Computed values

Compound & Symmetry & Theory & Result \\
\hline
Au6Ge2Sb & C2/m & DFT-r2SCAN & interband ε2 (0.5 eV) 157; interband ε2 (0.75 eV) 92; interband ε2 (1 eV) 63; interband ε2 (1.25 eV) 49; interband ε2 (1.5 eV) 36; interband ε2 (2 eV) 22 \\
ordered Sr0.5Ca0.5Ag2 & Imm2 & DFT-r2SCAN & interband ε2 (3 eV) 3.8; interband ε2 (5 eV) 3.9 \\
YPd12Sn3 & P4/mmm & DFT-r2SCAN & interband ε2 (3 eV) 13; interband ε2 (5 eV) 7.0 \\
YZrPd4Al2 & P-6m2 & DFT-r2SCAN & interband ε2 (0.5 eV) 86; interband ε2 (0.75 eV) 33; interband ε2 (1 eV) 19; interband ε2 (1.25 eV) 16; interband ε2 (1.5 eV) 11; interband ε2 (2 eV) 8.9 \\
Y3Mg3RhPt2 & P-62m & DFT-r2SCAN & interband ε2 (3 eV) 12; interband ε2 (5 eV) 5.2 \\
La4YMg2 & R-3m & DFT-r2SCAN & interband ε2 (3 eV) 7.9; interband ε2 (5 eV) 3.8 \\
V12Al3C8 & P6_3/mcm & DFT-r2SCAN & interband ε2 (0.5 eV) 65; interband ε2 (0.75 eV) 36; interband ε2 (1 eV) 26; interband ε2 (1.25 eV) 29; interband ε2 (1.5 eV) 27; interband ε2 (2 eV) 23 \\
LaAuGa3 & Cmcm & DFT-r2SCAN & interband ε2 (0.5 eV) 46; interband ε2 (0.75 eV) 29; interband ε2 (1 eV) 25; interband ε2 (1.25 eV) 24; interband ε2 (1.5 eV) 24; interband ε2 (2 eV) 23 \\
Sc2SnC MAX phase & - & DFT-r2SCAN & interband ε2 (0.5 eV) 0.83; interband ε2 (0.75 eV) 4.0; interband ε2 (1 eV) 11; interband ε2 (1.25 eV) 18; interband ε2 (1.5 eV) 24; interband ε2 (2 eV) 17 \\
HfCuAgZn & F-43m & DFT-r2SCAN & interband ε2 (0.5 eV) 15; interband ε2 (0.75 eV) 28; interband ε2 (1 eV) 32; interband ε2 (1.25 eV) 26; interband ε2 (1.5 eV) 22; interband ε2 (2 eV) 11 \\
Pt3Tl2 & P6_3/mmc & DFT-r2SCAN & interband ε2 (3 eV) 13; interband ε2 (5 eV) 7.6 \\
SrLaAl & P6_3/mmc & DFT-r2SCAN & interband ε2 (3 eV) 9.3; interband ε2 (5 eV) 7.3 \\
BaIrO3 & P6_3mc & DFT-r2SCAN & interband ε2 (3 eV) 0.58; interband ε2 (5 eV) 1.3 \\
LiCu6Al6 & Immm & DFT-r2SCAN & interband ε2 (3 eV) 17; interband ε2 (5 eV) 5.4 \\
Ti8C3O3N & R-3m & DFT-r2SCAN & interband ε2 (0.5 eV) 94; interband ε2 (0.75 eV) 41; interband ε2 (1 eV) 32; interband ε2 (1.25 eV) 23; interband ε2 (1.5 eV) 19; interband ε2 (2 eV) 13 \\
ScMg3 & P4/mmm & DFT-r2SCAN & interband ε2 (3 eV) 10; interband ε2 (5 eV) 3.7 \\